Calculated properties

## an O vacancy in amorphous InGaZnO4 (cooled at 3 K/ps), 168-atom sample no. 6
HISS + transition-state theory with r2SCAN prefactors results
remark: a learned potential made the glass; not checked against measurements
log10 of the defect's diffusivity in cm²/s (charge +2, at 100 °C): -24.0
log10 of the defect's diffusivity in cm²/s (charge +2, at 200 °C): -19.3
log10 of the defect's diffusivity in cm²/s (charge +2, at 300 °C): -16.2
log10 of the defect's diffusivity in cm²/s (charge +2, at 400 °C): -14.1